formula; case; functional; remark; wave number (harmonic) [cm^-1]
H/Si(100)-(2×1) at 1 ML coverage (one H on each dimerized Si); "band of the rock of CH3 bonded to C (mixed with the C-C stretch of CH2 bonded to C and Si; C-C stretch of CH3 bonded to C; the higher in wavenumber of 2 such; one mode per cell) at the reacting site after the step Si-H* + Si(nPr)(OMe)3 → Si-Si(nPr)(OMe)2* + MeOH, cell area 1.2 nm²"; PBEsol; the product may have lower forms; 887